formula; space group; system; method; remark; result
silicon nitride; -; hydrogen diffusing interstitially, β-phase, -1 charge state; CCSD(T) embedded in RPA+; this method missed its lab check; migration barrier (along [0 0 1]) 0.68 eV
TiO2; -; Li migration by the interstitial mechanism, anatase, charge +1; DFT (r2SCAN); this method missed its lab check; migration barrier (in all three dimensions) 0.56 eV
tungsten diselenide; P63/mmc; arsenic diffusing interstitially, bulk 2H, +1 charge state, unpaired electrons: 2; DFT (r2SCAN); r2SCAN's barrier changed by -0.17 eV from the smaller supercell to the larger, so it may not be converged in the cell's size; migration barrier (within the (0 0 1) plane) 0.33 eV
alumina; -; diffusion of the Si_{Al}-V_{Al} complex, θ-phase, -2 charge state; RPA+ on r²SCAN's orbitals; this method missed its lab check; migration barrier (along [0 1 0]) 3.44 eV
BN; -; Ge migration by the interstitial mechanism, zinc-blende, charge +2; DFT (r2SCAN); this method missed its lab check; migration barrier (in all three dimensions) 4.93 eV
BaCuScS3; Cmcm; Cu migration by the interstitial mechanism, charge: 1, path: the easiest; r²SCAN on a learned potential's paths; -; migration barrier 0.41 eV
magnesium oxide; -; nitrogen diffusing interstitially, -1 charge state; RPA+ on r²SCAN's orbitals; this method missed its lab check; migration barrier (in all three dimensions) 1.27 eV
silicon carbide; -; diffusion of the S_{Si}-V_{Si} complex, 3C, neutral, unpaired electrons: 2; CCSD(T) embedded in RPA+; "HSE06's own value at that k-point differs by 0.31 eV from that with the cell's usual sampling, so the defect's levels disperse or its state differs; The program warned of lost_moment; The region's orbitals weren't clearly set apart from the rest in both structures, so the two regions may not be alike; this method missed its lab check"; migration barrier (in all three dimensions) 4.84 eV